Calculated properties

Crystal  Symmetry  Case  Functional  Remark  ω_max(Γ) [cm-1]
Mg2ZnCdTe4  Pm  +2.4% biaxial strain in the (001) plane, other dimensions held  PBEsol  without LO-TO splitting  242
rhombohedral GeSb₃  R-3m  -  HSE06  without LO-TO splitting  169